{"compound": "amorphous SiO2 with 4.1 F per nm²", "system": "etch step (*O)SiF3 + F(g) → *O• + SiF4(g) (F• breaking the last Si-O back bond, from the Si side; once the site has reacted with 1 HF), at a site where one Si atom starts bonded to F at 1.56, F at 1.56, F at 1.57, O at 1.60 Å, 1.45 nm² cell", "method": "r2SCAN+rVV10", "remark": "one patch of a glass that a learned potential made; one site of one small amorphous model; the surface is metastable, as it has a lower form", "Si-F separation at the saddle point (bond formed in the reaction) [Å]": 2.35, "Si-O separation at the saddle point (bond broken in the reaction) [Å]": 1.63, "lower limit of the imaginary vibrational frequency at the transition state [cm⁻¹]": 56}